DFT results

DFT-PBEsol run on tetragonal LaNiPtSn₂ [P4/nmm, tetragonal] finished: ΔEf = -0.76 eV atom⁻¹
r2SCAN+rVV10 run on triclinic C₃₀H₁₂O₄ [P-1, triclinic] finished: hole conductivity effective mass (directional harmonic mean) = 1.940 m_0